| compound | space group | case | method | DOS near E$_{F}$ (about ±0.2 eV) [states/eV per atom] |
|---|---|---|---|---|
| Ta$_{3}$NbMo$_{2}$ | P4/mmm | - | r2SCAN | 0.926 |
| Nb$_{6}$CN$_{2}$ | - | (10-10)-cut slab, ≈9-Å-thick layer with the outermost Nb substituted by W, indices in the ordered crystal's lattice basis | HSE06 | 0.433 |